crystal	system	functional	remark	XPS chemical shift of Hf 4f7/2 from the substrate component [eV]
hydroxylated m-HfO2(-111) with terminal and bridging OH coverages of 2.3 and 2.3 nm⁻²	surface Hf atom (bonded to 6 O, and to F of the adsorbate; 1.6 Å below the adsorbate-free surface's top heavy atom; one of 2 alike) beside intact adsorbed MoF6, adsorbed at a surface density of 0.76 × 10¹⁴ per cm²	PBEsol ΔSCF on r2SCAN+rVV10 geometries	its lab check passed, but had no case like this; partly dissociated, with a bond stretched by over 18%; less sure for a transition metal in a compound	0.25